Calculated properties

[r²SCAN (VASP, on a learned potential's structure)] Si migration along Ge–O–Si²⁺ at the Si(001)/SiO₂ interface under +6.0% strain (Ge substituting for another Si²⁺, model A, crossing 10, ∠Si–O–Si = 139°): E_final − E_initial for the jump = 0.913 eV, activation barrier E_a for the diffusion jump = 2.17 eV
[PET-MAD (a learned potential)] Ge migration along the Si⁰-Si²⁺-O path at the Si(001)/SiO₂ interface under -5.0% strain (model B, entry 12, Si-Si bond length 2.34 Å, Si-O-Si bond angle 138°): E_form vs. the atom in crystalline Si = 3.18 eV, E_final − E_initial for the jump = 0.297 eV
[r²SCAN (CP2K, on a learned potential's structure)] a Σ9(221) grain boundary in Cu with C in hole 1 and C in hole 3 and C for its roomy atom and S for its tight atom: specific resistance = 2.037 fΩ m²
[r²SCAN (our DFT code, relaxing)] Cu Σ11(113) grain boundary with Si at interstitial site 1: segregation energy per defect = 0.123 eV, E_GB = 0.547 J m-2, excess volume = 1.24 Å, specific resistance = 0.395 fΩ m²
[PET-MAD (a learned potential)] Σ9(221) grain boundary in Ir with H in hole 1 and H in hole 2 and H in hole 3: segregation energy per defect = -0.547 eV, excess volume = 0.523 Å
[DFT (r2SCAN)] a Σ5(210) grain boundary in Cu, second form, with C in hole 1 and O in hole 2 and O in hole 3 and C for its roomy atom: segregation energy per defect = -1.14 eV, E_GB = -1.45 J m-2, excess volume = 1.46 Å, specific resistance = 2.088 fΩ m²
[PET-MAD (a learned potential)] Σ11(332) grain boundary in Mo (second structure) with O at interstitial site 1: segregation energy per defect = -2.35 eV, E_GB = 1.58 J m-2, excess volume = 0.233 Å
[a tunnelling model on r²SCAN (our DFT code, on VASP's structure, k points: 6)] B for Si in plane 4 (site 1, with 4 Si as neighbours) at a contact of amorphous Co0.50Si0.50 on Si, sample 3: base-10 logarithm of the contact resistivity in Ω·cm² = -9.46
[hybrid DFT (HSE06)] Al hopping along O-Ge(for Si⁴⁺)-O in amorphous SiO2, model A (around 76: Si-O-Si 137° and 158°) with charge +1: formation energy E_f with respect to the atom in crystalline silicon and a host of the same charge = -4.23 eV, E_final − E_initial for the jump = 0.326 eV, activation barrier E_a for the diffusion jump = 1.47 eV
[PET-MAD (a learned potential)] O hopping along O-Ge(for Si⁴⁺)-CH2(for O) in amorphous SiO2 with an oxygen vacancy (around 6: Si-O-Si 118° and 123°) at -1.0% strain: E_final − E_initial for the jump = -3.94 eV, activation barrier E_a for the diffusion jump = 1.01 eV
[r²SCAN (VASP, relaxed)] selenium impurity occupying silicon site 1 in plane 2, surrounded by 4 Si, at an amorphous Co₀.₅₀Si₀.₅₀ contact on silicon (sample 2): impurity segregation energy from the bulk = -1.47 eV, electron barrier height shift = -0.594 eV, volume expansion caused by the dopant = 3.93 Å3
[r²SCAN (our DFT code, unrelaxed)] substitutional Ga on Si site 1 (2 Ge and 2 Si neighbors) in layer 3 of the a-Ti₀.₅₀(Si,Ge)0.50/Si₀.₅Ge₀.₅ interface (sample 2): impurity segregation energy from the bulk = -0.347 eV, electron barrier height shift = 0.408 eV
[PET-MAD (a learned potential)] (10-11) ruthenium grain boundary doped with C interstitially in void 1 and substitutionally on the tightly packed Ru site: segregation energy per defect = -0.224 eV, excess volume = 0.962 Å
[HSE06 (VASP, on a learned potential's structure)] Si hopping along O-Si⁴⁺-O at a Si(110)/SiO2 interface, model A (around 8: Si-O-Si 129° and 153°) at -0.1% strain: E_form vs. the atom in crystalline Si = 3.78 eV, E_final − E_initial for the jump = 2.41 eV
[DFT (r2SCAN)] As_Si point defect with 3 Ti, 1 Ge and 1 Si neighbours in amorphous Ti₀.₅₀(Si,Ge)0.50 at its contact with the Si₀.₅Ge₀.₅ substrate (site 8 of sample 7): volume expansion caused by the dopant = 1.54 Å3, post-dopant-removal residual energy = 0.0023 eV, magnitude of the irreversible volume change left after dopant removal = 0.48 Å3
[LDA (VASP, on a learned potential's structure)] Rh Σ11(113) grain boundary with N at interstitial site 1: segregation energy per defect = -0.0472 eV, E_GB = 0.505 J m-2
[a tunnelling model on HSE06+SOC] substitutional Se on the Si site (site 4, 4 Ti and 2 Ge neighbors) in the amorphous Ti₀.₅₀(Si,Ge)0.50 contact film on Si₀.₅Ge₀.₅ (sample 14): base-10 logarithm of the contact resistivity in Ω·cm² = -8.59
[PET-MAD (a learned potential)] Si migration along the Si⁰–Hf–O path, with Hf substituting for Si³⁺, at the Si(110)/SiO₂ interface (model A, entry 8, Si–Si distance 2.34 Å, Si–O–Si angle 134°): E_form vs. the atom in crystalline Si = 2.58 eV, E_final − E_initial for the jump = 0.567 eV
[PET-MAD (a learned potential)] oxygen on Ag(111) at +5% strain: adsorption energy ΔE_O at θ = 1/4 ML = -1.69 eV, differential adsorption energy of oxygen on going from 1/4 to 1/2 monolayer = -0.573 eV, O adsorption energy (θ = 1/2 → 1 ML) = 0.801 eV, surface-normal vibrational wavenumber of O at 1/4 ML = 295 cm-1
[PET-MAD (a learned potential, unrelaxed)] S substituting for Ge in plane 1 at the interface of amorphous Ti₀.₆₂(Si,Ge)0.38 on Si₀.₅Ge₀.₅ (site 2, with 1 Ti, 2 Ge and 2 Si neighbors, sample 1): impurity segregation energy from the bulk = -1.41 eV
[PET-MAD (a learned potential)] N hopping along Si⁰-Ge(for Si³⁺)-CH2(for O) at a Si(110)/SiO2 interface, model A (entry 19: Si-Si 2.37 Å, Si-O-Si 139°): E_final − E_initial for the jump = -0.492 eV, activation barrier E_a for the diffusion jump = 3.82 eV
[r²SCAN (CP2K, on a learned potential's structure)] a Σ13(510) grain boundary in Cu with S in hole 1 and its tight atom taken out, in a 2-fold cell: specific resistance = 0.3253 fΩ m²
[r²SCAN (VASP, relaxed, k points: 4)] Al for Ge in plane 5 (site 3, with 3 Ge and 1 Si as neighbours) at a contact of amorphous Ti0.50(Si,Ge)0.50 on Si0.5Ge0.5, sample 9: impurity segregation energy from the bulk = -0.269 eV, electron barrier height shift = 0.956 eV, volume expansion caused by the dopant = -0.551 Å3
[PET-MAD (a learned potential)] O on Zr(0001) under +5% strain: adsorption energy ΔE_O at θ = 1/4 ML = -7.32 eV, differential adsorption energy of oxygen on going from 1/4 to 1/2 monolayer = -6.94 eV, O adsorption energy (θ = 1/2 → 1 ML) = -6.61 eV, surface-normal vibrational wavenumber of O at 1/4 ML = 445 cm-1
[DFT (r2SCAN)] boron impurity occupying silicon site 1 in plane 5, surrounded by 4 Si, at an amorphous Ti₀.₅₀Si₀.₅₀ contact on silicon (sample 23): volume expansion caused by the dopant = -11.3 Å3, post-dopant-removal residual energy = 0.00037 eV, magnitude of the irreversible volume change left after dopant removal = 0.18 Å3
[LDA (SIESTA, on a learned potential's structure, single-ζ)] Σ = 3 (111) boundary in molybdenum with S_Mo at the site of large free volume: specific resistance = 1.152 fΩ m²
[PET-MAD (a learned potential)] O2 on a monolayer of Os on Ru(0001), with oxygen at 3/4 ML: activation barrier for dissociation of O₂ = 0.00 eV, dissociative adsorption energy of O₂ = -4.69 eV
[PET-MAD (a learned potential)] O₂/Ru(0001) (strain ε = +2%, θ_O = 3/8 ML, O neighboring the pair): activation barrier for dissociation of O₂ = 0.00 eV, dissociative adsorption energy of O₂ = -5.90 eV
[hybrid DFT (HSE06)] interfacial aluminum migration via the Si⁰-Si²⁺-O route in Si(001)/SiO₂ (structural model A, entry 54, d_Si-Si = 2.40 Å, θ_Si-O-Si = 148°): E_form vs. the atom in crystalline Si = 2.77 eV, E_final − E_initial for the jump = -1.62 eV
[PET-MAD (a learned potential)] Pd migration along the Si⁰-Si²⁺-O path at the Si(001)/SiO₂ interface under +2.0% strain (model B, entry 35, Si-Si bond length 2.42 Å, Si-O-Si bond angle 145°): E_final − E_initial for the jump = -0.371 eV, activation barrier E_a for the diffusion jump = 0.245 eV
[PET-MAD (a learned potential)] Σ11(113) grain boundary in Cu with C in hole 1 and C for its tight atom, in a 4-fold cell: segregation energy per defect = 0.0891 eV, E_GB = 0.411 J m-2, excess volume = 0.509 Å
[PET-MAD (a learned potential)] B hop at the Si(001)–SiO₂ boundary (model B, path Si²⁺-O-Ge, Ge-for-Si⁴⁺ substitution, across 21, θ(Si-O-Si) = 150°): E_final − E_initial for the jump = -1.04 eV, activation barrier E_a for the diffusion jump = 0.185 eV